Calculated properties

[DFT-PBEsol] Sn2SiGeC4 (space group No. 156), superlattice with a 3 + 3 repeat: hole mass (harmonic mean over directions) = 0.427 m_e
[revPBE] ordered Al0.5Ga0.5P (space group No. 115), superlattice with a 4 + 4 repeat: hole mass (harmonic mean over directions) = 0.299 m_e